hexagonal ThBeGe (No. 194) | r2SCAN meta-GGA | r2SCAN electron-phonon resistivity at 300 K in the lowest-resistivity direction: 12.51 micro-ohm cm | r2SCAN electrical resistivity anisotropy ratio (max/min): 1.31 | phonon-limited resistivity at 77 K from the Ziman formula (r2SCAN): 1.80 micro-ohm cm | temperature coefficient of resistivity (TCR) due to electron-phonon scattering at 300 K, calculated with r2SCAN: 0.391 % per K | Drude relaxation time at 300 K (r2SCAN): 36.4 fs | ħω_p (r²SCAN): 3.15 eV
triclinic Lu3GaZr2F20 (No. 1) | r2SCAN meta-GGA | ε_inf: 2.12 | lowest Γ-point optical vibrational wavenumber: 34 cm^-1 | max. Gamma-point phonon frequency (incl. LO/TO splitting): 624 cm^-1